Calculated properties

Task: estimate the DFT-r2SCAN result for Siᵢ⁰ in tetragonal ordered CaPd₂Ge₁.₅Si₀.₅ (No. 115) (30-atom supercell, elemental reference states) (remark: doubtful).
Answer: E_form 1.62 eV

Task: estimate the r²SCAN+rVV10 result for v(Ni)⁰ (site 3 of 3) in tetragonal trinickel silicide (No. 139) (32-atom host supercell, Ni-rich regime) (remark: doubtful: it includes the strain energy of another functional's geometry).
Answer: E_form 1.06 eV

Task: estimate the DFT-PBEsol result for a neutral As interstitial in Pb4AsI5 (P-1) (30-atom cell, from the pure elements) (remark: doubtful).
Answer: E_form 1.33 eV

Task: estimate the DFT-HSE06 result for Mg(Zn)⁰ (site 2 of 4) in trigonal Mg₃SnZn₈ (No. 156) (36-atom supercell, elemental reference states) (remark: doubtful: it includes the strain energy of another functional's geometry).
Answer: E_form 0.22 eV

Task: estimate the SevenNet-0 (machine-learned potential) result for v(Si)⁰ in tetragonal Fe₄ScSi₂ (No. 136) (28-atom supercell, elemental reference states).
Answer: E_form 2.66 eV

Q: What does DFT-HSE06 give for a neutral Pd vacancy (site 4 of 7) in Pd14CuBi (Amm2) (32-atom cell, from the pure elements) (remark: doubtful: it includes the strain energy of another functional's geometry)?
A: The E_form is 1.28 eV.

Q: What does PET-OMat-S (machine-learned potential) give for v(N)⁰ (site 2 of 2) in tetragonal C₂N₃Zr₅ (No. 139) (50-atom supercell, elemental reference states)?
A: The E_form is 3.31 eV.

Q: What does DFT-r2SCAN give for Nᵢ⁰ in tetragonal NbTi₂Zn (No. 139) (36-atom supercell, elemental reference states)?
A: The E_form is -2.91 eV.

Q: What does MACE-MPA-0 (machine-learned potential) give for v(C)⁰ in hexagonal triiron carbide (No. 182) (24-atom host supercell, C-rich regime)?
A: The E_form is 0.38 eV.

Q: What does DFT-PBEsol give for Srᵢ⁰ in tetragonal Ge₂SnSr₂ (No. 127) (30-atom supercell, elemental reference states) (remark: doubtful: the cell's symmetry or starting geometry may have kept it from a lower structure)?
A: The E_form is 1.93 eV.

Q: What does DFT-PBEsol give for Co(Al)⁰ in trigonal Al₃CoSi₂Y₃ (No. 157) (27-atom supercell, elemental reference states)?
A: The E_form is 1.20 eV.

Q: What does DFT-HSE06 give for Cu(Ag)⁰ (site 1 of 3) in tetragonal Ag₃CuIn₈ (No. 89) (24-atom supercell, elemental reference states) (remark: doubtful: it includes the strain energy of another functional's geometry)?
A: The E_form is -0.04 eV.

Task: estimate the DFT-HSE06 result for v(K)⁰ in trigonal ordered Rb₀.₅K₀.₅PbAs (No. 156) (24-atom supercell, elemental reference states) (remark: doubtful: it includes the strain energy of another functional's geometry).
Answer: E_form 1.91 eV

Task: estimate the r²SCAN+D3(BJ)+SOC result for a neutral Zn vacancy (site 2 of 2) in Hg2Zn2SeTe3 (P3m1) (32-atom cell, from the pure elements) (remark: doubtful: it includes the strain energy of another functional's geometry).
Answer: E_form 2.21 eV

Q: What does DFT (LDA) give for v(Cd)⁰ in tetragonal Cd₂GaLiS₄ (No. 121) (32-atom supercell, elemental reference states) (remark: doubtful: it includes the strain energy of another functional's geometry)?
A: The E_form is 4.45 eV.

Q: What does DFT-HSE06 give for a neutral Mn interstitial in RbMnO6I (P312) (27-atom cell, from the pure elements) (remark: doubtful: it includes the strain energy of another functional's geometry)?
A: The E_form is -1.70 eV.

Q: What does DFT-HSE06 give for a neutral S interstitial in La4Cu4O4SSe3 (P4mm) (32-atom cell, from the pure elements)?
A: The E_form is 1.82 eV.

Task: estimate the r²SCAN+rVV10+SOC result for v(As)⁰ (site 5 of 5) in orthorhombic As₅Ga₆InSb₂ (No. 44) (28-atom supercell, elemental reference states).
Answer: E_form 3.22 eV

Task: estimate the DFT-r2SCAN result for Te(Se)⁰ in orthorhombic GaNb₄Se₂Te₆ (No. 44) (26-atom supercell, elemental reference states).
Answer: E_form 0.87 eV

Q: What does DFT-PBEsol give for a neutral Sn vacancy in Rb2CdSn (Cmcm) (32-atom cell, from the pure elements) (remark: doubtful)?
A: The E_form is 1.57 eV.

Q: What does DFT-r2SCAN give for v(O)⁰ in rhombohedral C₂K₂MgO₆ (No. 166) (44-atom supercell, elemental reference states)?
A: The E_form is 5.11 eV.

Task: estimate the DFT-r2SCAN result for v(Zn)⁰ in rhombohedral Al₆Ga₃Zn₂ (No. 166) (44-atom supercell, elemental reference states).
Answer: E_form 0.41 eV

Task: estimate the DFT-PBEsol result for Irᵢ⁰ in orthorhombic GeIrSr₂ (No. 38) (32-atom supercell, elemental reference states).
Answer: E_form 1.29 eV

Q: What does r²SCAN+D3(BJ)+SOC give for Sᵢ⁰ in trigonal NbS₂Se₂Sn (No. 164) (24-atom supercell, elemental reference states)?
A: The E_form is 1.30 eV.

Q: What does rVV10 give for a neutral Te-on-Ti antisite (next to 6 Se) in Hf3Ti2Se9Te (P3m1) (45-atom cell, from the pure elements)?
A: The E_form is 3.38 eV.

Task: estimate the r²SCAN+rVV10 result for Mg(Rh)⁰ in cubic InMgRhZr (No. 216) (32-atom supercell, elemental reference states) (remark: doubtful: it includes the strain energy of another functional's geometry).
Answer: E_form 3.58 eV

Q: What does MACE-MPA-0 (machine-learned potential) give for Ni(Cu)⁰ in tetragonal CuNiPd₆ (No. 123) (32-atom supercell, elemental reference states)?
A: The E_form is 0.37 eV.

Q: What does r²SCAN+rVV10 give for v(Co)⁰ (11-fold site) in hexagonal Co₆MnP₄ (No. 187) (33-atom supercell, elemental reference states) (remark: doubtful: it includes the strain energy of another functional's geometry)?
A: The E_form is 1.07 eV.

Q: What does PET-MAD-S 1.6 (machine-learned potential) give for v(In)⁰ in hexagonal Au₃Cu₂In₃Pd (No. 189) (27-atom supercell, elemental reference states)?
A: The E_form is 1.02 eV.

Q: What does DFT-r2SCAN give for Feᵢ⁰ in orthorhombic CaFeOSe (No. 62) (32-atom supercell, elemental reference states)?
A: The E_form is 3.51 eV.

Task: estimate the DFT-HSE06 result for Liᵢ⁰ in triclinic BLiO₃Zn (No. 2) (48-atom supercell, elemental reference states) (remark: doubtful: it includes the strain energy of another functional's geometry).
Answer: E_form 1.35 eV

Task: estimate the DFT-PBEsol result for v(Zn)⁰ in monoclinic F₆SrZn₂ (No. 12) (36-atom supercell, elemental reference states) (remark: doubtful).
Answer: E_form 7.40 eV